[HISS] LuScAu2O6 (P2/m): cell volume per atom = 13 Å3/atom
[r2SCAN] tellurium(VI) oxide (TeO3) (R-3c): static dielectric constant = 13
[r2SCAN] Al6PAs5 (P-4m2), at 4 GPa (remark: without LO-TO splitting): top zone-centre optical mode = 461 1/cm
[LDA] L21 MnPd2In, -1.5% biaxial strain in the (001) plane: net magnetization = 1.0 μ_B/atom
[PBEsol] CaMgAl4 (F-43m) (remark: without LO-TO splitting): top zone-centre optical mode = 387 1/cm
[PBEsol+SOC] Pd3Ag (Pm-3m) (remark: doubtful): mean Fermi speed = 3.068 10⁵ m/s
[MACE-MPA-0+D3(BJ) (machine-learned potential)] Se4O9 (R-3), -1% biaxial strain in the (0001) plane (remark: without LO-TO splitting): top zone-centre optical mode = 737 1/cm
[vdW-DF] magnesium thioindate (MgIn2S4) (P-42m): formation enthalpy = -1.0 eV per atom